Simulation summary

CuGe<sub>3</sub>Se<sub>4</sub> (space group R-3m, no. 166)
functional: r2SCAN+rVV10
E<sub>f</sub>: -0.2 eV/atom
experimental value: CuGe3Se4 (phase not stated): formation enthalpy -246 kJ/mol, or -0.319 eV/atom (298 K, EMF)

BeHg<sub>3</sub>Se<sub>5</sub>Zn (space group P1, no. 1)
functional: r2SCAN+rVV10
E<sub>f</sub>: -0.5 eV/atom